NH3 on p(2×1)-O/W(110), 0.5 ML O in threefold hollows, adsorbed as the whole molecule, 0.88 per square nanometre by vdW-DF2 -> min. d(N–W), adsorbate N to surface W 2.38 Å